DFT results

LDA predicts that BiScSe2Te [R3m, No. 160] has an orientationally averaged effective hole mass (harmonic average) of 0.399 m₀.
r2SCAN predicts that Pb6OSe5 [C2/m, No. 12] (remark: doubtful) has a m_e* of 0.16 m₀.